At the DFT-HSE06 level, a vacancy on the Hf sublattice complexed with a Ti-on-Hf substitution in m-HfO2 (remark: the host may rearrange around Ti_Hf–v_Hf(-2); Ti_Hf–v_Hf can rearrange into a lower defect) shows a metastable (2-/3-) level relative to the valence band maximum of 2.31 eV and a metastable (2-/3-) level's depth below the conduction band minimum of 3.37 eV. At the PBE0 level, a Sn-on-Al substitution in wurtzite AlN (space group P6_3mc, no. 186) shows a metastable (1+/0) level relative to the valence band maximum of 5.09 eV and a metastable (0/1-) level relative to the valence band maximum of 4.72 eV.